Computed values

| Crystal | Space group | Theory | Bulk modulus [GPa] |
|---|---|---|---|
| BaCa2Al | P4/mmm | HSE06 | 18 |
| CaPS₃ | R3̄, no. 148 | LDA | 31 |
| KSrAs | F-43m | SevenNet-l3i5 (machine-learned potential) | 23 |
| RbAgSnCl₆ | P312, no. 149 | PET-OMat-S (machine-learned potential) | 12 |
| Ba₃SnTi₂O₉ | P3̄m1, no. 164 | PBEsol | 170 |
| MoTi₃C₂Si₂ | Pmm2, no. 25 | SevenNet-l3i5 (machine-learned potential) | 150 |
| Pb₃Ge₄ | R3̄m, no. 166 | PET-OMAD-S (machine-learned potential) | 42 |
| SnGe2SiO8 | C2/m | PBEsol | 229 |
| In4AlAs4Sb | R3m | PBEsol | 54 |
| TiNb2B6 | R-3m | PBEsol | 292 |
| Ta₄TiVN₆ | P6̄, no. 174 | MACE-MPA-0 (machine-learned potential) | 280 |
| PtB | P-3m1 | PET-OMAD-S (machine-learned potential) | 198 |
| ordered In₀.₂₅Al₀.₂₅Ga₀.₅Te₀.₂₅Se₀.₇₅ | Cm, no. 8 | PET-OMat-S+D3(BJ) (machine-learned potential) | 23 |
| HfTi₃CN₃ | Pm3̄m, no. 221 | r2SCAN | 285 |
| MnHfF₆ | P1̄, no. 2 | PBEsol | 35 |
| ordered Mg₀.₂Cd₀.₄Zn₀.₄O | Imm2, no. 44 | PBEsol | 122 |